Calculated properties

C9H9N3O6RbS2V (P-1) by r²SCAN+rVV10 shifted to the HSE06 gap → computed blueshift of the absorption onset from the bandgap 0.04 eV, photon energy at which the direct absorption coefficient reaches 10 μm⁻¹ 2.85 eV, direct contribution to the absorption coefficient at 589 nm 0.00 per μm, ideal solar cell efficiency for a 0.5 μm thick absorber with direct absorption only 8.1 %
Na4BiH (C2/m, no. 12) by r²SCAN shifted to the HSE06 gap with spin–orbit coupling → computed blueshift of the absorption onset from the bandgap 0.17 eV, photon energy at which the direct absorption coefficient reaches 10 μm⁻¹ 1.41 eV, direct contribution to the absorption coefficient at 589 nm 27 per μm, ideal solar cell efficiency for a 0.5 μm thick absorber with direct absorption only 25.9 %